Calculated properties

With DFT-r2SCAN, we obtain for Ag2O3 in Fdd2 a ρ_calc of 7.00 g/cc, a signed distance to the hull of all other phases (positive above) of 82 meV per atom and an atomisation energy per atom of 2.88 eV/atom. Experiment gives Ag2O3 (Fdd2) a density of 7.084 g/cm³.

With DFT-r2SCAN, we obtain for Cu8FeGa7O16 in P1 a ρ_calc of 5.80 g/cc, a signed distance to the hull of all other phases (positive above) of 161 meV per atom and an atomisation energy per atom of 4.48 eV/atom.

With DFT-r2SCAN, we obtain for SrPd2Al in Pmmn a ρ_calc of 6.15 g/cc, a signed distance to the hull of all other phases (positive above) of 9 meV per atom, an atomisation energy per atom of 4.18 eV/atom and a total DOS at the Fermi energy of 0.32 per eV per atom.

Calculations on Ba2Cu2Ga in R-3m with DFT-r2SCAN yield a ρ_calc of 5.10 g/cc, a signed distance to the hull of all other phases (positive above) of 29 meV per atom, an atomisation energy per atom of 3.13 eV/atom and a total DOS at the Fermi energy of 0.57 per eV per atom.

Calculations on RhPt2Bi4 in C2/m with DFT-r2SCAN yield a ρ_calc of 13.01 g/cc, a signed distance to the hull of all other phases (positive above) of -2 meV per atom, an atomisation energy per atom of 3.96 eV/atom and a total DOS at the Fermi energy of 0.44 per eV per atom.

With DFT-r2SCAN, we obtain for CrCoAs in P-62m a ρ_calc of 7.74 g/cc, a signed distance to the hull of all other phases (positive above) of 47 meV per atom, an atomisation energy per atom of 3.92 eV/atom and a total DOS at the Fermi energy of 0.37 per eV per atom.

Calculations on Co5Ni4 in I4/mmm with DFT-r2SCAN yield a ρ_calc of 9.22 g/cc, a signed distance to the hull of all other phases (positive above) of 24 meV per atom, an atomisation energy per atom of 4.69 eV/atom and a total DOS at the Fermi energy of 0.87 per eV per atom.

Calculations on AcTe3 in Cmcm with rev-vdW-DF2 yield a ρ_calc of 7.42 g/cc, a signed distance to the hull of all other phases (positive above) of 7 meV per atom and a total DOS at the Fermi energy of 0.22 per eV per atom.

With DFT-r2SCAN, we obtain for CaAgZn in C2/m a ρ_calc of 5.42 g/cc, a signed distance to the hull of all other phases (positive above) of 2 meV per atom, an atomisation energy per atom of 2.44 eV/atom and a total DOS at the Fermi energy of 0.55 per eV per atom.

With r2SCAN+rVV10, we obtain for SbS2 in C2/m a ρ_calc of 4.29 g/cc, a signed distance to the hull of all other phases (positive above) of 6 meV per atom and an atomisation energy per atom of 3.22 eV/atom.

With r2SCAN+rVV10, we obtain for Sc3InO6 in R-3 a ρ_calc of 4.71 g/cc, a signed distance to the hull of all other phases (positive above) of 58 meV per atom and an atomisation energy per atom of 6.59 eV/atom.

With DFT-r2SCAN, we obtain for hexagonal YInO3 in P6_3cm a ρ_calc of 5.97 g/cc, a signed distance to the hull of all other phases (positive above) of 4 meV per atom and an atomisation energy per atom of 5.87 eV/atom.

Calculations on YZnGa in P6_3/mmc with DFT-r2SCAN yield a ρ_calc of 6.18 g/cc, a signed distance to the hull of all other phases (positive above) of 24 meV per atom, an atomisation energy per atom of 3.46 eV/atom and a total DOS at the Fermi energy of 0.39 per eV per atom.

Calculations on InSb3Se6 in R3m with r2SCAN+rVV10 yield a ρ_calc of 5.92 g/cc, a signed distance to the hull of all other phases (positive above) of 17 meV per atom and an atomisation energy per atom of 3.10 eV/atom.

With DFT-r2SCAN, we obtain for NiRhAs in P4/nmm a ρ_calc of 9.98 g/cc, a signed distance to the hull of all other phases (positive above) of -40 meV per atom and a total DOS at the Fermi energy of 0.14 per eV per atom. In experiments on NiRhAs (P4/nmm), the density is 10.09 g/cm³ (zaccariniite).

With DFT-r2SCAN, we obtain for In4Si2O8(OH)F3 in Pc a ρ_calc of 5.29 g/cc, a signed distance to the hull of all other phases (positive above) of 42 meV per atom and an atomisation energy per atom of 4.94 eV/atom.